Calculated properties

Within PBEsol, orthorhombic Sn₄Pt (space group Ccce, No. 68) ([010]–[001] shear strain: +2.25%) is found to have a density of states within about 0.2 eV of the Fermi level of 0.312 states/eV per atom, an energy relative to the unstrained cell of 0.727 meV/atom and a shear stress of 0.372 GPa.